crystal & system & functional & remark & shortest bond length Si-Si [Å] & longest bond length Si-Si [Å] & shortest bond length Si-Ti [Å] & longest bond length Si-Ti [Å] & bond length Si-S (to the adsorbate) [Å] \\
\hline
bare C54-phase TiSi$_2$(001) & surface Si atom (bonded to 2 Si and 4 Ti, and to S of the adsorbate; 0.1 Å above the adsorbate-free surface's top heavy atom) beside reacted H2S (split into SH (on Si and Ti) and H (on Si and Ti)), at a coverage of 0.64/nm² & r2SCAN+rVV10 & the thin slab distorts; the surface is metastable, as it has a lower form; other products may be lower & 2.54 & 2.55 & 2.61 & 2.95 & 2.34 \\